Computed values

Calculations on a (01-12) slab of MnSiF₆ in R-3 with r2SCAN+U yield a surface energy of 0.41 J/m². With r2SCAN, we obtain for a (111) slab of beta1-Ni₃Si (no spin) a surface energy of 2.17 J/m². Calculations on a (102) slab of CePd₂Al₂ intermetallic in P4/nmm with r2SCAN yield a surface energy of 1.42 J/m². With r2SCAN, we obtain for the (010) surface of MnPt5 in Cmmm a surface energy of 1.89 J/m². With r2SCAN, we obtain for a (10-12) slab of vanadium palladium nitride (V₂PdN) in P6₃/mmc a surface energy of 2.17 J/m². Calculations on the (100) surface of Y2SiSe in I41/amd with r2SCAN+rVV10 yield a surface energy of 0.89 J/m². With r2SCAN, we obtain for the (221) surface of Cs4SiS4 in P42/nmc a surface energy of 0.21 J/m². Calculations on a (111) slab of wolframite-type MgMoO₄ with r2SCAN yield a surface energy of 0.76 J/m². With r2SCAN, we obtain for a (0001) slab of SrAl₂As₂O₇ in R-3 a surface energy of 0.79 J/m². Calculations on a (221) slab of A15 Mo₃Si with r2SCAN yield a surface energy of 3.03 J/m². With r2SCAN, we obtain for a (201) slab of iron germanide (Fe₁₃Ge₂) in C2/m a surface energy of 2.29 J/m². With r2SCAN, we obtain for a (100) slab of Cu₃PSe₄ in Pmn2₁ (remark: may be polar) a surface energy of 0.32 J/m². Calculations on a (11-22) slab of Nb₂Mn₃Ni intermetallic in P6₃/mmc with r2SCAN yield a surface energy of 2.23 J/m². Calculations on a (10-14) slab of yttrium scandium sulfide (YScS₂) in R-3m with r2SCAN yield a surface energy of 0.62 J/m². Calculations on a (101) slab of Sr₄SbAsO in I4mm with r2SCAN+rVV10 yield a surface energy of 0.77 J/m². With r2SCAN, we obtain for the (311) surface of Hf2NbAl in Fm-3m (remark: perhaps lowered by a distortion) a surface energy of 2.09 J/m².